Simulation summary

| crystal | system | method | remark | result |
|---|---|---|---|---|
| NH2 adsorbed on Ru(0001) precovered with 5.9 NH per nm² | 1.02 nm² cell | optB88-vdW//rev-vdW-DF2 | the same calculation in rev-vdW-DF2 missed its lab check on clean surfaces; the layer rearranges into a lower form than its reference | energy of formation from NH3(g) and H2(g) -0.55 eV; ΔE_ads relative to the clean surface (positive = weaker adsorption) 0.18 eV |
| Mo(CH2CHCH2)Cp(CO) adsorbed on Mo(321) | - | r²SCAN+rVV10//rev-vdW-DF2 | the same calculation in rev-vdW-DF2 missed its lab check | formation energy relative to Mo(s), CH4(g), H2O(g) and H2(g) 6.20 eV |
| substitutional H on an O site (H_O) in amorphous InGaZnO4 quenched at 3 K/ps | mean over sites, Fermi level at the conduction band minimum, against ½O2 and ½H2 | HISS | a learned potential made the glass; not checked against measurements | defect formation energy E^f[X^q] for q = +1 3.75 eV |
| CHCHCHC(CH)CHC on I/Rh(111) at an I precoverage of 3.0 atoms/nm² | simulation cell of 1.01 nm² in the surface plane | RPBE//rev-vdW-DF2 | the same calculation in rev-vdW-DF2 missed its lab check on clean surfaces | energy of formation from CH4(g) and H2(g) 10.34 eV; ΔE_ads relative to the clean surface (positive = weaker adsorption) 0.97 eV |
| nitrogen incorporated in place of oxygen in an amorphous oxide of In, Ga and Zn in the atomic ratio 5:1:6 | O site, host d(O–Zn) = 1.91, 1.93, 1.94, 1.98 Å, EF = E_CBM, μ = ½E(N2) and ½E(O2) | r2SCAN | a learned potential made the glass; not checked against measurements, and a related check on crystals missed; a single hole may be bound too weakly; one site in one model | defect formation energy E^f[X^q] for q = 0 4.76 eV |
| Rh(CH3NC(CH2)NCH3)(CO)2 adsorbed on Si-terminated MnP-type RhSi(011) (axes b < a < c) | - | RPBE//rev-vdW-DF2 | the same calculation in rev-vdW-DF2 missed its lab check | formation energy (reference states: Rh(s), CH4(g), NH3(g), H2O(g), H2(g)) 8.78 eV |
| CH3CCHN(CH3)CH3 on Al/Ni-terminated NiAl(110) | - | rev-vdW-DF2 | this method missed its lab check | ΔEf (vs. CH4(g), NH3(g), H2(g)) 4.57 eV |
| substitutional fluorine impurity (F_O) in an amorphous oxide of In and Ga in the atomic ratio 2:1 | O site, host d(O–In) = 2.16, 2.17, 2.25, 2.30 Å, EF = E_CBM, μ = ½E(F2) and ½E(O2) | DD-PBE0 | a learned potential made the glass; not checked against measurements; one site in one model; may include the glass's own relaxation; includes a lasting rearrangement of the glass | defect formation energy E^f[X^q] for q = -1 1.12 eV |
| CH2C on I/Ir(111) at an I precoverage of 3.9 atoms/nm² | simulation cell of 1.03 nm² in the surface plane | optB88-vdW//rev-vdW-DF2 | the same calculation in rev-vdW-DF2 missed its lab check on clean surfaces | energy of formation from CH4(g) and H2(g) 1.82 eV; ΔE_ads relative to the clean surface (positive = weaker adsorption) 0.39 eV |
| Ir(cyclo[CCHCHCHCH])(CO)2 adsorbed on Al/Ir-terminated IrAl(110) | - | RPBE//rev-vdW-DF2 | the same calculation in rev-vdW-DF2 missed its lab check | formation energy relative to Ir(s), CH4(g), H2O(g) and H2(g) 9.95 eV |
| CHNH adsorbed on Si-terminated hexagonal MoSi2(10-11) | - | optB88-vdW//rev-vdW-DF2 | the same calculation in rev-vdW-DF2 missed its lab check | ΔEf (vs. CH4(g), NH3(g), H2(g)) 0.61 eV |
| one added water molecule (whole or as two hydroxyls) in amorphous In-Zn oxide (In:Zn = 2:1) | at a site beside a void where it rests at charge 0 as two hydroxyls, with O bonded to Zn at 1.94 Å, In at 2.24 Å, and O bonded to Zn at 2.10 Å, In at 2.21 Å, In at 2.25 Å, Fermi level at the conduction band minimum, against water vapour | HISS | a learned potential made the glass; not checked against measurements, and a related check on crystals missed; without dispersion; one site in one model | defect formation energy E^f[X^q] for q = 0 -2.43 eV |
| interstitial H near the interface of HfO2/SiO2 on Si(001) | 1.6 Å into the amorphous SiO2 from interface 1, the upper (001) face of Si against SiO2, bonded to 1 Si at charge +1, bonded to 1 Si at charge -1, Fermi level at the VBM of Si, against H2 molecules | r2SCAN | one site in one model; probably a metastable form; not converged with the cell's size; not checked against measurements | E^f (q = +1) 0.87 eV |
| SiHOCH3 adsorbed on the (10-12) facet of NbSi2 with Si as the terminating layer | - | rev-vdW-DF2 | this method missed its lab check; the surface itself rearranges | formation energy ΔEf with respect to gaseous CH4, H2O, SiH4 and H2 -0.62 eV |
| adatom of tungsten on (111)-oriented b.c.c. tungsten | ideal truncation of the bulk crystal | RPBE | not checked against measurements; this ideal face wouldn't be stable in equilibrium | bulk-referenced formation energy 0.15 eV |
| PtF(ads) on PtSi(011) (b < a < c setting) with outermost Si layer | - | optB88-vdW//rev-vdW-DF2 | the same calculation in rev-vdW-DF2 missed its lab check; some starts fell apart, so it may be short-lived | energy of formation from Pt(s), HF(g) and H2(g) 0.24 eV |
| Al(CH3CH(CH2)CH3)2Cp adsorbed on Al-terminated γ-TiAl(110) | - | r²SCAN+rVV10//rev-vdW-DF2 | the same calculation in rev-vdW-DF2 missed its lab check; some starts fell apart, so it may be short-lived; the slab's lower magnetic state isn't used | formation energy relative to gas-phase Al(CH3CH(CH2)CH3)2Cp -0.96 eV; energy of formation from Al(s), CH4(g) and H2(g) 11.31 eV |
| CH3CH2CC adsorbed on Co/Si-terminated CoSi2(110) | - | optB88-vdW//rev-vdW-DF2 | the same calculation in rev-vdW-DF2 missed its lab check | energy of formation from CH4(g) and H2(g) 4.02 eV |
| Ni(CH2CHCH2)(CH2CHCH) adsorbed on the (111) facet of NiSi2 with Si as the terminating layer | - | optB88-vdW//rev-vdW-DF2 | the same calculation in rev-vdW-DF2 missed its lab check | energy of formation from Ni(s), CH4(g) and H2(g) 4.75 eV |
| TiNBr2 on N/Ti-terminated TiN(100) | - | r²SCAN+rVV10//rev-vdW-DF2 | the same calculation in rev-vdW-DF2 missed its lab check | formation energy relative to Ti(s), HBr(g), NH3(g) and H2(g) -5.21 eV |